Simulation summary

[rev-vdW-DF2] TeO3 (Ama2) (remark: doubtful): hole eff. mass (directional harmonic avg.) = 2.760 m0
[DFT (r2SCAN)] BaLiBiTe3 (P2_1/m): hole eff. mass (directional harmonic avg.) = 0.748 m0
[LDA+U] YCuF6 (R-3m) (remark: doubtful): hole eff. mass (directional harmonic avg.) = 2.413 m0
[r2SCAN+rVV10] Sr3NiO4 (Pm-3m), on the lattice of Sr3PbO4: hole eff. mass (directional harmonic avg.) = 0.947 m0, highest spin magnetic moment among all atomic sites = 1.641 μ_B